1. ScRu$_{2}$CoGa$_{4}$ in No. 166, $\mathrm{Fe_{Co}}$, 1/4 substitution: DFT-LDA average DOS within approximately ±0.4 eV of the Fermi level 0.550 states/eV per atom
2. LaCuO$_{3}$ in No. 14: HISS (remark: doubtful) electron effective mass m* 5.39 m0
3. MoN in P3m1, Sb substituting for Mo, 1 in 18: r2SCAN meta-GGA (remark: doubtful) substitution energy E$_{sub}$ 4.2 eV
4. HfPdSb in No. 62, $\mathrm{Cd_{Sb}}$, 1/8 substitution: HSE06 hybrid DFT substitution energy E$_{sub}$ 1.1 eV